At the r²SCAN level, a Tl-for-Ga substitution (4-fold site) in orthorhombic Ga3ZnRh4Sr2 (C222, #21) (1 in 9) shows a substitution energy of 1.13 eV.